Calculated properties

one molecule of NH₃ on a suspended monolayer h-BN membrane lacking one nitrogen atom and the three atoms bonded to it (all 6 pore-rim atoms replaced by oxygen), transition-state structure for through-plane transport by HSE06-D3(BJ) on r2SCAN+rVV10 geometries -> theoretical Γ-point energy gap Eg in a supercell with 68 sheet atoms 4.21 eV